Calculated properties

crystal  symmetry  theory  result
Ga3CuRh4La2  #115  r2SCAN meta-GGA  permittivity at 633 nm (ε1) -1.5; permittivity at 633 nm (ε2) 25
thortveitite-type manganese(II) pyrovanadate  -  r²SCAN+U  mean spins with what they induce (Mn) 5 μB
CuSrAs2  #129  r2SCAN meta-GGA  electrons per atom (filled shells, Cu 3d) 9.7; band centre from the Fermi level (filled shells, Cu 3d) -2.92 eV; electrons per atom (filled shells, As 4s) 1.8; band centre from the Fermi level (filled shells, As 4s) -10.60 eV; electrons per atom (filled shells, As 4p) 4.1; band centre from the Fermi level (filled shells, As 4p) -2.61 eV
La6SiTe5  C2/m  r²SCAN+rVV10  field gradient Vzz (Si) 0.11 ×10²¹ V/m²; field gradient's asymmetry (Si) 0.62